Calculated properties

formula & symmetry & case & functional & remark & result \\
\hline
MgAl2O4 spinel & - & Pd dopant on an Al site (PdAl) & r²SCAN & - & net atomic charge of Pd from Bader analysis, defect charge state +1 1.47 e; net atomic charge of Pd from Bader analysis, defect charge state 0 1.21 e; net atomic charge of Pd from Bader analysis, defect charge state -1 0.94 e; net atomic charge of Pd from Bader analysis, defect charge state -2 0.45 e; net atomic charge of Pd from Bader analysis, defect charge state -3 -0.24 e \\
2H-MoSe2 & - & Pd dopant on a Mo site (PdMo) & r²SCAN+rVV10 & this charge state isn't settled & net atomic charge of Pd from Bader analysis, defect charge state +1 0.12 e; net atomic charge of Pd from Bader analysis, defect charge state 0 0.12 e; net atomic charge of Pd from Bader analysis, defect charge state -2 0.12 e \\
zinc-blende GaSb & F-43m & interstitial Pd & r²SCAN+rVV10 & - & net atomic charge of Pd from Bader analysis, defect charge state 0 -0.41 e \\